Relaxed structures from a DFT study of SnO2 (P42/mnm); rutile-type structure, in tension along [110]

They can include metastable forms, forms that only their symmetry keeps from distorting, and reference structures, such as a clean host or a free molecule. Many lattices were held, and may come from another functional.

The crystal (SnO2), relaxed in r2SCAN with its tensile strain held at 1% and its other strains free:
{"group": "Cmmm", "cell": {"a": 6.742, "b": 6.802, "c": 3.191}, "sites": [["O", "4h", 0.1939, 0, 0.5], ["O", "4i", 0, 0.3058, 0], ["Sn", "2a", 0, 0, 0], ["Sn", "2c", 0, 0.5, 0.5]]}

The crystal (SnO2), relaxed in r2SCAN with its tensile strain held at 2.5% and its other strains free:
{"group": "Cmmm", "cell": {"a": 6.755, "b": 6.903, "c": 3.174}, "sites": [["O", "4h", 0.1937, 0, 0.5], ["O", "4i", 0, 0.306, 0], ["Sn", "2a", 0, 0, 0], ["Sn", "2c", 0, 0.5, 0.5]]}

The crystal (SnO2), relaxed in r2SCAN with its tensile strain held at 5% and its other strains free:
{"group": "Cmmm", "cell": {"a": 6.774, "b": 7.071, "c": 3.15}, "sites": [["O", "4h", 0.1932, 0, 0.5], ["O", "4i", 0, 0.3069, 0], ["Sn", "2a", 0, 0, 0], ["Sn", "2c", 0, 0.5, 0.5]]}

The crystal (SnO2), relaxed in r2SCAN with its tensile strain held at 7.5% and its other strains free:
{"group": "Cmmm", "cell": {"a": 6.795, "b": 7.24, "c": 3.131}, "sites": [["O", "4h", 0.1925, 0, 0.5], ["O", "4i", 0, 0.3085, 0], ["Sn", "2a", 0, 0, 0], ["Sn", "2c", 0, 0.5, 0.5]]}

The crystal (SnO2), relaxed in r2SCAN with its tensile strain held at 10% and its other strains free:
{"group": "Cmmm", "cell": {"a": 6.819, "b": 7.408, "c": 3.115}, "sites": [["O", "4h", 0.1917, 0, 0.5], ["O", "4i", 0, 0.3113, 0], ["Sn", "2a", 0, 0, 0], ["Sn", "2c", 0, 0.5, 0.5]]}

The crystal (SnO2), relaxed in r2SCAN with its tensile strain held at 12.5% and its other strains free:
{"group": "Cmmm", "cell": {"a": 6.851, "b": 7.576, "c": 3.1}, "sites": [["O", "4h", 0.1908, 0, 0.5], ["O", "4i", 0, 0.3147, 0], ["Sn", "2a", 0, 0, 0], ["Sn", "2c", 0, 0.5, 0.5]]}

The crystal (SnO2), relaxed in r2SCAN with its tensile strain held at 17.5% and its other strains free:
{"group": "Cmmm", "cell": {"a": 6.909, "b": 7.913, "c": 3.081}, "sites": [["O", "4h", 0.1889, 0, 0.5], ["O", "4i", 0, 0.323, 0], ["Sn", "2a", 0, 0, 0], ["Sn", "2c", 0, 0.5, 0.5]]}

The crystal (SnO2), relaxed in r2SCAN with its tensile strain held at 20% and its other strains free:
{"group": "Cmmm", "cell": {"a": 6.936, "b": 8.081, "c": 3.075}, "sites": [["O", "4h", 0.1879, 0, 0.5], ["O", "4i", 0, 0.3271, 0], ["Sn", "2a", 0, 0, 0], ["Sn", "2c", 0, 0.5, 0.5]]}

The crystal (SnO2), relaxed in r2SCAN with its tensile strain held at 15% and its other strains free:
{"group": "Cmmm", "cell": {"a": 6.876, "b": 7.745, "c": 3.089}, "sites": [["O", "4h", 0.1898, 0, 0.5], ["O", "4i", 0, 0.3185, 0], ["Sn", "2a", 0, 0, 0], ["Sn", "2c", 0, 0.5, 0.5]]}

The crystal (SnO2), relaxed in PBEsol with its tensile strain held at 1% and its other strains free:
{"group": "Cmmm", "cell": {"a": 6.754, "b": 6.811, "c": 3.199}, "sites": [["O", "4h", 0.1936, 0, 0.5], ["O", "4i", 0, 0.3062, 0], ["Sn", "2a", 0, 0, 0], ["Sn", "2c", 0, 0.5, 0.5]]}

The crystal (SnO2), relaxed in PBEsol with its tensile strain held at 2.5% and its other strains free:
{"group": "Cmmm", "cell": {"a": 6.768, "b": 6.912, "c": 3.182}, "sites": [["O", "4h", 0.1934, 0, 0.5], ["O", "4i", 0, 0.3063, 0], ["Sn", "2a", 0, 0, 0], ["Sn", "2c", 0, 0.5, 0.5]]}

The crystal (SnO2), relaxed in PBEsol with its tensile strain held at 5% and its other strains free:
{"group": "Cmmm", "cell": {"a": 6.791, "b": 7.081, "c": 3.158}, "sites": [["O", "4h", 0.1929, 0, 0.5], ["O", "4i", 0, 0.3071, 0], ["Sn", "2a", 0, 0, 0], ["Sn", "2c", 0, 0.5, 0.5]]}

The crystal (SnO2), relaxed in PBEsol with its tensile strain held at 7.5% and its other strains free:
{"group": "Cmmm", "cell": {"a": 6.816, "b": 7.25, "c": 3.136}, "sites": [["O", "4h", 0.1923, 0, 0.5], ["O", "4i", 0, 0.3088, 0], ["Sn", "2a", 0, 0, 0], ["Sn", "2c", 0, 0.5, 0.5]]}

The crystal (SnO2), relaxed in PBEsol with its tensile strain held at 10% and its other strains free:
{"group": "Cmmm", "cell": {"a": 6.843, "b": 7.418, "c": 3.12}, "sites": [["O", "4h", 0.1915, 0, 0.5], ["O", "4i", 0, 0.3116, 0], ["Sn", "2a", 0, 0, 0], ["Sn", "2c", 0, 0.5, 0.5]]}

The crystal (SnO2), relaxed in PBEsol with its tensile strain held at 12.5% and its other strains free:
{"group": "Cmmm", "cell": {"a": 6.872, "b": 7.587, "c": 3.106}, "sites": [["O", "4h", 0.1906, 0, 0.5], ["O", "4i", 0, 0.3149, 0], ["Sn", "2a", 0, 0, 0], ["Sn", "2c", 0, 0.5, 0.5]]}

The crystal (SnO2), relaxed in PBEsol with its tensile strain held at 17.5% and its other strains free:
{"group": "Cmmm", "cell": {"a": 6.935, "b": 7.924, "c": 3.086}, "sites": [["O", "4h", 0.1887, 0, 0.5], ["O", "4i", 0, 0.3231, 0], ["Sn", "2a", 0, 0, 0], ["Sn", "2c", 0, 0.5, 0.5]]}

The crystal (SnO2), relaxed in PBEsol with its tensile strain held at 20% and its other strains free:
{"group": "Cmmm", "cell": {"a": 6.966, "b": 8.093, "c": 3.079}, "sites": [["O", "4h", 0.1877, 0, 0.5], ["O", "4i", 0, 0.3275, 0], ["Sn", "2a", 0, 0, 0], ["Sn", "2c", 0, 0.5, 0.5]]}

The crystal (SnO2), relaxed in PBEsol with its tensile strain held at 15% and its other strains free:
{"group": "Cmmm", "cell": {"a": 6.903, "b": 7.755, "c": 3.094}, "sites": [["O", "4h", 0.1897, 0, 0.5], ["O", "4i", 0, 0.3187, 0], ["Sn", "2a", 0, 0, 0], ["Sn", "2c", 0, 0.5, 0.5]]}

The crystal (SnO2), relaxed in RPBE with its tensile strain held at 1% and its other strains free:
{"group": "Cmmm", "cell": {"a": 6.906, "b": 6.964, "c": 3.239}, "sites": [["O", "4h", 0.1928, 0, 0.5], ["O", "4i", 0, 0.3071, 0], ["Sn", "2a", 0, 0, 0], ["Sn", "2c", 0, 0.5, 0.5]]}

The crystal (SnO2), relaxed in RPBE with its tensile strain held at 2.5% and its other strains free:
{"group": "Cmmm", "cell": {"a": 6.924, "b": 7.068, "c": 3.222}, "sites": [["O", "4h", 0.1924, 0, 0.5], ["O", "4i", 0, 0.3076, 0], ["Sn", "2a", 0, 0, 0], ["Sn", "2c", 0, 0.5, 0.5]]}

The crystal (SnO2), relaxed in RPBE with its tensile strain held at 5% and its other strains free:
{"group": "Cmmm", "cell": {"a": 6.957, "b": 7.24, "c": 3.199}, "sites": [["O", "4h", 0.1915, 0, 0.5], ["O", "4i", 0, 0.3092, 0], ["Sn", "2a", 0, 0, 0], ["Sn", "2c", 0, 0.5, 0.5]]}

The crystal (SnO2), relaxed in RPBE with its tensile strain held at 7.5% and its other strains free:
{"group": "Cmmm", "cell": {"a": 6.991, "b": 7.413, "c": 3.179}, "sites": [["O", "4h", 0.1906, 0.5, 0.5], ["O", "4i", 0, 0.1884, 0], ["Sn", "2b", 0, 0.5, 0], ["Sn", "2d", 0, 0, 0.5]]}

The crystal (SnO2), relaxed in RPBE with its tensile strain held at 10% and its other strains free:
{"group": "Cmmm", "cell": {"a": 7.027, "b": 7.585, "c": 3.162}, "sites": [["O", "4h", 0.1895, 0.5, 0.5], ["O", "4i", 0, 0.1853, 0], ["Sn", "2b", 0, 0.5, 0], ["Sn", "2d", 0, 0, 0.5]]}

The crystal (SnO2), relaxed in RPBE with its tensile strain held at 12.5% and its other strains free:
{"group": "Cmmm", "cell": {"a": 7.066, "b": 7.757, "c": 3.149}, "sites": [["O", "4h", 0.1884, 0.5, 0.5], ["O", "4i", 0, 0.1814, 0], ["Sn", "2b", 0, 0.5, 0], ["Sn", "2d", 0, 0, 0.5]]}

The crystal (SnO2), relaxed in RPBE with its tensile strain held at 15% and its other strains free:
{"group": "Cmmm", "cell": {"a": 7.107, "b": 7.93, "c": 3.138}, "sites": [["O", "4h", 0.1872, 0.5, 0.5], ["O", "4i", 0, 0.1773, 0], ["Sn", "2b", 0, 0.5, 0], ["Sn", "2d", 0, 0, 0.5]]}

The crystal (SnO2), relaxed in RPBE with its tensile strain held at 17.5% and its other strains free:
{"group": "Cmmm", "cell": {"a": 7.148, "b": 8.102, "c": 3.129}, "sites": [["O", "4h", 0.186, 0.5, 0.5], ["O", "4i", 0, 0.1732, 0], ["Sn", "2b", 0, 0.5, 0], ["Sn", "2d", 0, 0, 0.5]]}

The crystal (SnO2), relaxed in RPBE with its tensile strain held at 13.6% and its other strains free:
{"group": "Cmmm", "cell": {"a": 7.084, "b": 7.833, "c": 3.143}, "sites": [["O", "4h", 0.1879, 0.5, 0.5], ["O", "4i", 0, 0.1799, 0], ["Sn", "2b", 0, 0.5, 0], ["Sn", "2d", 0, 0, 0.5]]}
